{"formula": "La3Pd4Zn7", "sg": "Immm, No. 71", "xc": "r2SCAN", "formation energy [eV/atom]": -0.62}
{"formula": "MgCrVO4", "sg": "Imma, No. 74", "xc": "HSE06", "formation energy [eV/atom]": -2.69}
{"formula": "Ta2MoOs", "sg": "Fm-3m, No. 225", "xc": "r2SCAN", "formation energy [eV/atom]": -0.46}
{"formula": "AsTe", "sg": "Fm-3m", "xc": "r2SCAN", "formation energy [eV/atom]": 0.15}
{"formula": "RbK2TbV2O8", "sg": "P-3m1, No. 164", "xc": "r2SCAN+rVV10", "formation energy [eV/atom]": -2.84}
{"formula": "La3SbN2", "sg": "Pmmn, No. 59", "xc": "r2SCAN+rVV10", "formation energy [eV/atom]": -1.58}
{"formula": "NiSnF6", "sg": "R-3", "xc": "r2SCAN+U", "formation energy [eV/atom]": -2.59}
{"formula": "CaTa2O6", "sg": "Pnma", "xc": "r2SCANh", "formation energy [eV/atom]": -3.30}